First-principles data

| crystal | system | functional | remark | distance of closest approach (at 1000 eV) [Å] | distance of closest approach (at 3000 eV) [Å] |
|---|---|---|---|---|---|
| an isolated pair of neutral Fe and Rb atoms | lowest electronic state found, head-on collision, by centre-of-mass energy | scalar-relativistic ωB97M-V | not checked against measurements | 0.578 | 0.3999 |